Within r2SCAN, a Ga atom (bonded to 4 O; 2.76 Å from the defect) at interstitial H (charge -1; as a hydroxyl; nearest metals Ga at 2.3 Å, Ga at 2.8 Å, In at 2.9 Å, Zn at 2.9 Å and In at 3.3 Å) in amorphous In-Ga-Zn-O (In:Ga:Zn = 2:2:1) (remark: such values missed their lab check; a learned potential made the glass; metals trap two of the electrons, and in HSE06 such forms are almost never as stable as charge +1; includes a lasting rearrangement of the glass) is found to have a ⁷¹Ga NMR quadrupolar coupling parameter C_Q of -14.7 MHz and an EFG asymmetry parameter η of 0.74.
A C atom (bonded to 2 H and 2 C) of intact adsorbed (3-aminopropyl)triethoxysilane on hydroxylated (-111) surface of monoclinic HfO2 with 2.3 terminal and 2.3 bridging OH groups per nm² (θ = 0.76 nm⁻²) was studied in HSE06 ΔSCF on r2SCAN+rVV10 geometries (remark: not checked against measurements; partly dissociated, with a bond stretched by over 18%; a bond of the surface opens), where its core-level C 1s binding-energy shift (relative to C bonded to 2 H and 2 C in gaseous APTES) equals -0.38 eV.
Within transition-state theory on r2SCAN+rVV10, the reaction [C2H5O]* + Ru(tmm)(CO)3 → [C2H5O]Ru(tmm)(CO)2* + CO (Ru(tmm)(CO)3 = tricarbonyl(trimethylenemethane)ruthenium) at a full inhibitor layer of ethanol (bound by EtOH + OH* → C2H5O* + H2O; 5.4 per nm²), less one molecule per cell, on non-crystalline Al2O3 with 7.2 surface OH groups per square nanometer (A = 1.11 nm², P = 10 Pa) (remark: not checked against measurements; a spectator ligand has slipped on or left its metal; from a constrained structure, not a true saddle; one patch of a glass that a learned potential made; the slab has a lower form; the true top may be higher; with estimated vibrations) is found to have an Arrhenius activation energy at 250 °C, relative to the adsorbed state of 2.39 eV, a log10 of the prefactor of the reaction from the adsorbed state in s⁻¹ at 250 °C of 13.1, a log k (base 10, k in s⁻¹) for the surface reaction from the adsorbed state at 250 °C of -9.9 and a log10 γ (γ = reaction probability per collision) at 250 °C of -21.3.
Within r2SCAN, an O atom (bonded to 3 Ga; 2.70 Å from the defect) at an O vacancy (charge 0; the missing O was bonded to 3 Ga; nearest metals Ga at 1.4 Å, Ga at 1.6 Å, Ga at 2.1 Å, Ga at 3.0 Å and Ga at 3.4 Å) in amorphous-phase Ga2O3 (remark: such values missed their lab check; a learned potential made the glass) is found to have a ¹⁷O quadrupole coupling constant (C_Q) of 4.10 MHz and an EFG asymmetry parameter η of 0.27.
Within r2SCAN+rVV10, a 2-atom Mo cluster on α-cristobalite SiO2(101) with 4.9 single silanols per nm² (lowest flat-lying form) (remark: may include a change of the surface itself) is found to have a closest Mo···Mo contact within the cluster of 2.00 Å, a d_min to surface O of 2.40 Å, a q_B(cluster) of 0.17 e, a total Hirshfeld spin moment of the cluster of 0.1 μ_B and a cluster adhesion energy referenced to the unrelaxed gas-phase cluster in its supported shape (positive means bound) of 0.81 eV.
An In atom (bonded to 6 O; 3.71 Å from the defect) at interstitial H (charge -1; as H on metal; nearest metals Zn at 1.7 Å, Zn at 1.9 Å, In at 2.2 Å, Zn at 2.7 Å and Ga at 3.5 Å) in amorphous In-Ga-Zn-O (In:Ga:Zn = 1:1:2) was studied in LAK on r2SCAN geometries (remark: such values missed their lab check, which had only other elements; a learned potential made the glass; usually not the lowest form at this charge), where its ¹¹⁵In nuclear quadrupole coupling constant (C_Q) equals 188 MHz.
Within ωB97M-V//ωB97X-D3(BJ), the gas-phase dissociation Ti(OMe)3⁻ → Ti(OMe)2⁻ + OCH3 (remark: not checked against measurements; more diffuse functions might bind the anion more) is found to have a dissociation energy at 0 K of 4.02 eV.
Mo(i) in boron carbide in Cm was studied in G0W0 from r2SCAN + r2SCAN relaxation energies (remark: a lower state may be missing; less sure for a partly filled d or f shell; the host's gap may be too narrow; not converged with the cell's size; not checked against measurements), where its (0/-) acceptor level above the valence band equals 2.76 eV and its (-/2-) double acceptor level above the valence band equals 3.21 eV.